First-principles data

rhombohedral sodium lutetium sulfide (R-3m), +1.2% shear strain between [1-100] and [11-20]
functional: PBE
remark: without LO-TO splitting
highest optical phonon frequency at Γ: 278 1/cm

α-tin(II) sulfide, +2.4% biaxial strain in the (100) plane, other dimensions held
functional: rVV10
remark: without LO-TO splitting
highest optical phonon frequency at Γ: 270 1/cm

rhombohedral Al2PAs (R3m)
functional: GFN1-xTB (tight binding)
remark: without LO-TO splitting
highest optical phonon frequency at Γ: 392 1/cm

tetragonal WReO6 (P4/mmm)
functional: revPBE
remark: without LO-TO splitting
highest optical phonon frequency at Γ: 855 1/cm

titanium mononitride, +1.5% biaxial strain in the (001) plane
functional: PET-OMAD-S (machine-learned potential)
remark: without LO-TO splitting
highest optical phonon frequency at Γ: 549 1/cm

tetragonal In3GaP4 (P-4m2), +1.6% biaxial strain in the (001) plane
functional: MACE-MPA-0+D3(BJ) (machine-learned potential)
remark: without LO-TO splitting
highest optical phonon frequency at Γ: 337 1/cm

LaLuO3 (P3m1)
functional: MACE-MPA-0 (machine-learned potential)
remark: without LO-TO splitting
highest optical phonon frequency at Γ: 526 1/cm

MoIr9 (P-6m2)
functional: GFN1-xTB (tight binding)
remark: without LO-TO splitting
highest optical phonon frequency at Γ: 195 1/cm